Computed values

- rhombohedral Hf₄CN₃ (R-3m): r2SCAN meta-GGA dω/dP of the highest-frequency phonon 3.2 cm-1/GPa, mode Grüneisen parameter of the highest-frequency phonon 1.39, smallest Gruneisen parameter of phonon modes at 50 cm-1 and above 1.27, K 270 GPa
- D024 ZrPt₃ (P6₃/mmc), n-type carriers: HSE06+SOC S (900 K, doping 1e+18 cm⁻³) 2 uV/K, S (900 K, doping 1e+19 cm⁻³) 2 uV/K, S (900 K, doping 1e+20 cm⁻³) 1 uV/K, S (900 K, doping 1e+21 cm⁻³) -3 uV/K